DFT results

Compound; Space group; Case; Functional; Remark; Result
pair of neutral Sr and Re atoms in vacuum; -; lowest-energy state found, with respect to the isolated atoms; scalar-relativistic Hartree-Fock; not checked against measurements; "E_int at R = 0.35 Å 9653.0 eV; E_int at R = 0.4 Å 6636.6 eV; E_int at R = 0.45 Å 4675.8 eV; E_int at R = 0.5 Å 3318.8 eV; E_int at R = 0.6 Å 1746.3 eV; E_int at R = 0.7 Å 999.4 eV"
orthorhombic Au3 Zr1; Pmmn, orthorhombic; DFT-r2SCAN optimised structure, a0 < c0 < b0; hybrid DFT (HSE06); -; "Sharvin conductance per unit area through the (001) plane 0.386 ×10¹⁵ S/m²; Sharvin conductance per unit area through the (100) plane 0.461 ×10¹⁵ S/m²; Sharvin conductance per unit area through the (010) plane 0.690 ×10¹⁵ S/m²; Sharvin conductance per unit area through the (110) plane 0.534 ×10¹⁵ S/m²; Sharvin conductance per unit area through the (101) plane 0.457 ×10¹⁵ S/m²; Sharvin conductance per unit area through the (011) plane 0.546 ×10¹⁵ S/m²"
low-density non-crystalline InGaZnO₄ (mass density 4.75 g/cm³); -; "O atom (bonded to 3 In and 1 Zn; 3.35 Å from the defect) at an O vacancy (charge +2; the missing O was bonded to 3 In; nearest metals In at 2.2 Å, In at 2.3 Å, In at 2.6 Å, Ga at 3.3 Å and Zn at 3.7 Å)"; LAK on r2SCAN geometries; "such values missed their lab check; a learned potential made the glass; includes a lasting rearrangement of the glass"; ¹⁷O quadrupole coupling constant (C_Q) 2.13 MHz
amorphous In-Ga-Zn-O (In:Ga:Zn = 3:1:2); -; "O atom (bonded to 2 In and 2 Zn; to 2 In and 1 Zn without the defect; 2.59 Å from the defect) at interstitial H (charge -1; as H on metal; nearest metals Zn at 1.7 Å, In at 1.9 Å, In at 2.8 Å, Zn at 3.0 Å and Zn at 3.2 Å)"; HSE06 on r2SCAN geometries; "such values missed their lab check; a learned potential made the glass; usually not the lowest form at this charge; includes a lasting rearrangement of the glass"; ¹⁷O quadrupole coupling constant (C_Q) 2.88 MHz